Formula	Space group	Case	Method	Remark	Result
gaseous SiHCl2I	-	name: dichloroiodosilane	binary-encounter-Bethe (BEB) theory on Hartree-Fock orbitals with an ωB97M-V threshold	not checked against measurements	total EI cross section (100 eV) 13.2 Å²; total EI cross section (200 eV) 9.94 Å²; total EI cross section (500 eV) 5.57 Å²; total EI cross section (1000 eV) 3.31 Å²
aqueous cleavage of the Si-O bond of Si(OSiH3)2(CH3)-OSiH3 (a cluster model of a low-k organosilicate) by HF with acetic acid	-	3 further explicit waters, etchant at 1 mol/L, its parts already together, associative path	ωB97M-V/SMD//B3LYP-D4	this method missed its lab check; in ωB97M-V/SMD it lies below a neighboring minimum, so is no barrier from that side	Gibbs free energy of TS3 (Si-O bond cleavage) relative to the separated reactants at 25 °C 46.6 kJ/mol
inward O diffusion at Al-terminated θ-CuAl2(001)	-	the most weakly bound atom of an adsorbed layer of 9.6 O atoms/nm² (7 per cell), with the others left on the surface, from its most stable site on the surface to that up to 2.15 Å deep	BEEF-vdW on rescaled rev-vdW-DF2 geometries	not checked against measurements; the layer reconstructs the surface, and other reconstructions may be lower; a whole plane shifted sideways, so it may depend on the slab's size	zero-point-exclusive overall barrier height 0.69 eV
rhombohedral tetratin triphosphide	R-3m	r2SCAN structure	HSE06 + Boltzmann transport with a constant relaxation time	the same calculation in r2SCAN missed its lab check on Hall coefficients for a constant mean free path; the mean Hall coefficient's sign depends on the scattering that is assumed	weak-field ordinary Hall coefficient at 295 K with the magnetic field along the a axis -1.59 ×10⁻¹⁰ m³/C; low-field ordinary RH (295 K, H ∥ c) -3.65 ×10⁻¹⁰ m³/C; orientation-averaged normal Hall coefficient at 295 K (low field, negative for n-type conduction) -2.28 ×10⁻¹⁰ m³/C
reduced-density amorphous InGaZnO4 (ρ = 5.24 g cm⁻³)	-	O atom (bonded to 1 In, 1 Ga and 1 Zn; 2.57 Å from the defect) at interstitial H (charge -1; as a hydroxyl; nearest metals Zn at 2.5 Å, In at 2.7 Å, In at 2.7 Å, Zn at 3.1 Å and In at 3.3 Å)	r²SCAN	such values missed their lab check; a learned potential made the glass; it may ionize in a larger cell; metals trap two of the electrons, and in HSE06 such forms are almost never as stable as charge +1; includes a lasting rearrangement of the glass	electric quadrupole coupling constant C_Q of the O-17 nucleus 4.05 MHz; quadrupole asymmetry parameter η 0.39
clean w-ZnO(10-10)	-	reaction Zn* + CF3COOH(g) → Zn(CF3COO)* + H* (on O) at a top Zn atom (originally bonded to 3 O), 1.34 nm² cell	rev-vdW-DF2//r²SCAN+rVV10	not checked against measurements	energy of reaction for ligand uptake -2.20 eV
gaseous TiCl2(NH2)2	-	name: diamidodichlorotitanium	ωB97M-V//ωB97X-D3(BJ)	not checked against measurements	IE_v 9.96 eV; IE_ad 9.20 eV; VEA 1.00 eV; AEA 1.76 eV; anion VDE 2.23 eV
Cu atom inserted into amorphous TaN	-	relaxed from the largest voids, mean over sites	r²SCAN	a learned potential made the glass	Cu Bader charge in the transition state for the lowest-barrier migration hop 0.18 e; Bader volume of Cu at the transition state of the easiest hop 12.3 Å3; magnetic moment of Cu at the saddle point of the jump with the lowest migration barrier 0.0 Bohr magnetons; distance from Cu to its nearest atom at the easiest hop's saddle 2.01 Å
amorphous MoO3 with 4.1 OH/nm² (model of the native oxide on Mo)	-	reaction MoCl5 → MoCl4* + Cl* at a full inhibitor layer of butanethiol (bound by BuSH + OH* → C4H9S* + H2O; 4.1 per nm²), less one molecule per cell,, 1.46 nm² cell	optB88-vdW//r²SCAN+rVV10	not checked against measurements; a structure isn't fully relaxed; from a constrained structure, not a true saddle; may be too low, as electrons probably enter the slab's coarsely sampled conduction band; one patch of a glass that a learned potential made	apparent barrier (transition state vs. separated reactants) -0.42 eV; energy barrier with respect to the adsorbed state 0.69 eV; ETS(inhibited) − ETS(uninhibited), each at its best site 0.46 eV
gaseous Hf(OSiF(OSiH3)2)(CH3)Cp2	-	-	ωB97X-D3(BJ)	-	permanent dipole moment 3.62 D
monoclinic HfO2(010) sandwiched between TiN(001) electrodes	-	Hf atom (bonded to 6 O at 1.96 to 2.25 Å and 1 N at 2.88 Å; 2.8 Å from the defect's centre; 2.8 Å into the monoclinic HfO2(010) from the electrode's outer plane) at an O vacancy (2.0 Å into the monoclinic HfO2(010) from the electrode's outer plane) in a stack	r²SCAN	one small model of the interface; the stack has a lower, rebuilt form	topological (Bader) charge of Hf in the ground state 2.65 e; number of screening electrons drawn onto the core-hole atom in states within roughly 1 eV of the Fermi energy 0.26
MoCl5 adsorbed on bare Cu2O(111)	-	coverage 0.81 per nm², intact	RPBE-D3//r²SCAN+rVV10	not checked against measurements; partly dissociated, with a bond stretched by over 18%; the gap nearly closes, so it's sensitive to the cell and method; distant slab atoms move, so it may depend on the cell's size; the surface is metastable, as it has a lower form; at best metastable, as a reacted form is lower in r2SCAN+rVV10	Ead (negative values indicate attraction to the surface) -4.28 eV